{"formula": "SrMgSn", "sg": "Pnma", "case": "(100) surface plane, 8.1 Å film", "xc": "DFT (LDA)", "remark": "doubtful: it includes the strain energy of another functional's geometry", "surface energy [J m⁻²]": 1.02}
{"formula": "Pd5Ag2", "sg": "C2/c", "xc": "DFT (PBEsol)", "mean atomic volume [Å3/atom]": 15.2}
{"formula": "MgCu2SiSe3Te", "sg": "Cm", "case": "(010) surface plane, 4.1 Å film", "xc": "DFT (r2SCAN)", "CBM depth below vacuum [eV]": 3.65}
{"formula": "AgAu3Al2", "sg": "Amm2", "xc": "MACE-MPA-0 (machine-learned potential)", "E_f [eV atom⁻¹]": -0.27}
{"formula": "ordered In0.75Ga0.25P0.25Sb0.75", "sg": "Cm", "xc": "DFT (r2SCAN)", "mean atomic volume [Å3/atom]": 30.9}
{"formula": "Cu4Al3", "sg": "R-3", "xc": "PET-OMat-S (machine-learned potential)", "Hill shear modulus [GPa]": 26.01, "VRH-averaged elastic modulus E [GPa]": 72.84, "elastic stiffness c11 [GPa]": 203.4, "elastic stiffness c12 [GPa]": 92.98, "elastic stiffness c13 [GPa]": 67.35, "elastic stiffness c33 [GPa]": 232.8}
{"formula": "La3ZnAl3Si2", "sg": "P-62m", "xc": "hybrid DFT (HSE06)", "calculated E_gap [eV]": 0.00}
{"formula": "Ba2LaRuO6", "sg": "R-3", "case": "neutral vacant barium site (Va_Ba), 30-atom cell", "xc": "vdW-DF-cx", "remark": "not the ground state", "total magnetic moment per cell [μ_B]": 7, "maximum atom-resolved spin moment [μ_B]": 1.769}
{"formula": "ordered Sn0.125Si0.375Ge0.5", "sg": "Pm", "case": "neutral vacant tin site (Va_Sn) (site 2 of 2), 32-atom cell", "xc": "DFT (r2SCAN)", "calculated energy separation between the highest filled and lowest empty states [eV]": 0.000}
{"formula": "Y2Cu2Ga", "sg": "Cmmm", "xc": "SevenNet-l3i5 (machine-learned potential)", "Hill shear modulus [GPa]": 20.20, "VRH-averaged elastic modulus E [GPa]": 54.83, "ν_H": 0.357, "longitudinal acoustic velocity (polycrystalline average) [km/s]": 3.827, "polycrystalline transverse sound velocity [km/s]": 1.804, "Θ_D (elastic) [K]": 222.5}
{"formula": "Ru2Ni2Cu3", "sg": "R3m", "xc": "PET-OMat-S (machine-learned potential)", "incompressibility [GPa]": 191}
{"formula": "CsLaTe2", "sg": "P6_3/mmc", "case": "neutral vacant cesium site (Va_Cs), 32-atom cell, from the pure elements", "xc": "r2SCAN+D4", "energy of formation [eV]": 3.49}